Simulation summary

Compound  System  Functional  Remark  Stable charge state q at EF = EV (amorphous InGa₃Zn₂O₈) [e]  Equilibrium charge state at EF = EC in a-InGa₃Zn₂O₈ [e]
Zn on Hf's site near the interface of amorphous HfO2 on amorphous InGa3Zn2O8  5.6 Å into the amorphous HfO2 from interface 2, at a site bonded to 7 O  HISS  one site in one model; shallow levels aren't counted; includes a wider rearrangement of the stack  2  -2
Mo_Al near the a-Al₂O₃/a-InGa₃Zn₂O₈ interface  z = 0.0 Å into a-InGa₃Zn₂O₈ (z = 0 at interface 1), bonding neighbors: 5 O  HISS  one site in one model; shallow levels aren't counted  3  1